[r²SCAN+U+rVV10] tetragonal WOI3 [P42/mnm, tetragonal]: distance between the nearest tungsten and oxygen atoms = 1.89 Å, distance between the nearest tungsten and iodine atoms = 2.68 Å